DFT results

RS-DDH predicts that Ba2Sc2O5 (Pbam, orthorhombic) (at p = 2 GPa) has a calculated band-gap energy of 4.78 eV. GFN1-xTB (tight binding) predicts that GaAl4P4As (I-4, tetragonal) has a bulk modulus B0 of 69 GPa. SevenNet-l3i5 (machine-learned potential) gives MnFePtNi9 (P4mm, tetragonal) a minimum optical phonon frequency ω_min at the Γ point (imaginary modes negative) of 84.68 cm-1. PBEsol predicts that LiNbO3-type zinc metatitanate has a calculated minimum direct band gap of 2.869 eV. Experiment gives ZnTiO3 (R-3) a band gap of 3.06 eV. PBEsol predicts that TiPd7 (P-6m2) has a DOS within ~0.2 eV of EF of 1.137 states/eV per atom, a polycrystalline shear modulus in the Voigt-Reuss-Hill approximation of 59.98 GPa, a modulus of elasticity (Hill average) of 163.9 GPa, an elastic stiffness constant C11 of 293.5 GPa, an elastic stiffness constant C12 of 168.8 GPa and an elastic stiffness constant C13 of 144.0 GPa. r2SCAN gives Y2W (I4/mmm, tetragonal) (at p = 4 GPa) a cell length a of 3.296 Å, a lattice constant c of 13.70 Å, a calculated density of 8.075 g/cc, a mean nearest-neighbour distance of 2.986 Å, a shortest Y–neighbor distance in the first coordination shell of 2.986 Å and a longest Y–X distance (X = first-shell neighbor) of 2.986 Å. r2SCAN gives NbPd2CoSi4 (Pm, monoclinic) an E_form of -0.38 eV/atom. MN12-SX predicts that BiAsSb2S3Te3 (Pm, monoclinic) has a calculated minimum direct band gap of 0.418 eV and a median photon energy hν for optical transitions of 2.615 eV. WC gives CoIr3 (Pm-3m) (-1.2% biaxial strain in the (001) plane) a DOS within ~0.2 eV of EF of 1.395 states/eV per atom and a Fermi-surface average of vF of 4.078 10⁵ m/s. rVV10 gives CuFePb (P4/nmm) a calculated band-gap energy of 0.00 eV. HSE06 gives MgZn6S7 (R3m, rhombohedral) a calculated minimum direct band gap of 3.447 eV. SevenNet-0 (machine-learned potential) predicts that SrMg2Ti2O7 (P1, triclinic) has a vt (polycrystal) of 3.695 km s⁻¹ and a θD from the mean sound velocity of 543.0 K.